* Nb2Cu3O8 (No. 2): r²SCAN shifted to the HSE06 gap long-wavelength refractive index 2.04, electronic dielectric constant 4.18, refractive index at a wavelength of 589 nm 2.11, Δn (long-wavelength limit) 0.210, double refraction for 589 nm light 0.234, Abbe coefficient 22
* Sc2TiAs3 (I4/mmm): r²SCAN bulk modulus B_0 99 GPa
* HfCu2TeSe2 (No. 12): r²SCAN normalized first moment of the occupied Te 5p projected density of states about the VBM -3.76 eV, Se 4p electron count per atom (filled states) 4.6, normalized first moment of the occupied Se 4p projected density of states about the VBM -3.71 eV
* Co2CdTlCl8 (No. 2): r²SCAN+U+rVV10 E_form -1.0 eV/atom
* V2MnTl2Se6 (No. 12): r²SCAN+rVV10 first-neighbor distance r(V–Se) 2.49 Å, first-neighbor distance r(Mn–Se) 2.51 Å, first-neighbor distance r(Tl–Se) 3.16 Å
* Cr3CsF9 (No. 191): r²SCAN+U abs(C_Q) for Cr 17.6 MHz, highest nuclear quadrupole resonance frequency of chromium 8.83 MHz
* CuBr2·4H2O (P21/c): r²SCAN+rVV10 elastic constant C11 34.0 GPa, elastic constant C12 16.8 GPa, elastic constant C13 16.9 GPa, elastic constant C22 40.2 GPa, elastic constant C23 15.5 GPa, elastic constant C33 33.4 GPa
* C18H38N4O8 (No. 2): HSE computed band gap 6.7 eV
* CaV2P4O14 (No. 2): r²SCAN+U average volume per atom 12 A^3/atom
* La2SrS2F4 (No. 139): HSE computed band gap 2.7 eV
* Ga2Ru2Ca2C (No. 12): r²SCAN resistivity × MFP, worst axis 30.3 ×10⁻¹⁶ Ω m²
* MgGaBi2 (P4/mmm): r²SCAN+rVV10 Re ε_r at 633 nm wavelength -9.4, imaginary dielectric function ε_2(633 nm) 20
* Mn2(PO4)Cl (Pna21): HSE computed band gap 5.2 eV
* RuMnHf2 (No. 123): r²SCAN ε_2^inter(3 eV) 15, ε_2^inter(5 eV) 13
* AgCaO2 (No. 12): HSE computed band gap 0.6 eV
* Mn2NiN2 (No. 12): r²SCAN average net Bader charge per Ni atom 0.51 e, average net Bader charge per Mn atom 1.17 e, average net Bader charge per N atom -1.43 e